Calculated properties

monoclinic Ni2PtF8 (space group C2/m), (1 0 0) surface plane, d_slab = 9.2 Å by DFT-r2SCAN (remark: not the ground state) -> largest atomic spin magnetic moment 1.739 Bohr magnetons
NbNiCuAl (space group F-43m), (110) surface, 8.5 Å film by DFT-r2SCAN -> average distance from each atom to its closest neighbor 2.488 angstrom, slab thickness d between the centres of the outermost atoms 7.182 angstrom, min. internuclear distance 2.401 angstrom
MnPt2Se6, sheet by r2SCAN+rVV10 -> ionization energy 5.72 eV
tetragonal PdCuAsO (space group P4/nmm) by PBEsol+DMFT -> largest lasting magnetic moment of any d shell in the paramagnetic regime 0.389 Bohr magnetons, instantaneous d-shell moment (maximum over sites) 0.861 Bohr magnetons, mass enhancement m*/m 1.759